{"compound": "a free-standing (100) film of 5 cation layers cut from tetragonal (P42/nmc) Hf0.5Zr0.5O2", "system": "indexed on a 3.6 × 3.6 × 5.2 Å cell, Hf and Zr in alternate planes, bare", "method": "one-shot HSE06 on r²SCAN+rVV10 orbitals and geometries", "remark": "not checked against measurements; the k-mesh can miss a band edge", "IP (average of both sides) [eV]": 6.20, "electron affinity χ (two-surface average) [eV]": 1.44, "computed band gap (counting any surface states) [eV]": 4.75}
{"compound": "isolated slab with 3 metal-atom layers built from bulk ferroelectric Pca21 ZrO2 in the (111) orientation", "system": "polarization along c, 1 F⁻ adsorbed on the positive surface and 1 O replaced by F on the negative surface per 46 Å² cell", "method": "one-shot HSE06 on r²SCAN+rVV10 orbitals and geometries", "remark": "not checked against measurements; the k-mesh can miss a band edge", "surface ionization energy at the positive end of the polarization [eV]": 8.07, "VBM depth below the vacuum level of the negative polar face [eV]": 7.75, "χ (P⁺ surface) [eV]": 2.63, "electron affinity χ of the negatively poled surface [eV]": 2.31, "computed band gap (counting any surface states) [eV]": 5.44}
{"compound": "free-standing HfO2 slab (parent phase: monoclinic P21/c, orientation: (011), cation layers: 8)", "system": "HCl adsorbed on both faces, 1 per 37 Å² on each", "method": "one-shot HSE06 on r²SCAN+rVV10 orbitals and geometries", "remark": "this method missed its lab check; sensitive to the arrangement of H; the k-mesh can miss a band edge", "E_vac − E_VBM(bulk) averaged over both surfaces [eV]": 8.71}